At the PBE+D3(BJ) level, ScNbS4 (P2/m) (+1.5% biaxial strain in the (100) plane) shows a cell volume per atom of 20.3 Å³ per atom.
At the rVV10 level, Zr4SSe4Te3 (Pm) shows a cell volume per atom of 27.4 Å³ per atom.
According to GGA-PBE, CuAu-ordered AsGa$_{2}$P ((100) in-plane biaxial strain of +1%) has a ΔE vs. the undeformed cell of 1.916 meV atom⁻¹ and a direction-averaged in-plane stress σ$_{ip}$ (positive for tension) of 1.502 GPa.
According to GGA-PBE, hexagonal WC (P-6m2) (on the lattice of WN) has an electronic DOS in a window of about ±0.2 eV centered on the Fermi energy of 0.127 states/eV per atom.